Q: What does HSE give for interstitial H in amorphous InGaZnO4 (cooled at 3 K/ps) (mean over sites) (remark: a learned potential made the glass; probably too shallow; leaves out levels buried in the valence band, so may be too shallow)?
A: The occupied KS level of H measured from the conduction-band minimum, q = -1 is -1.94 eV.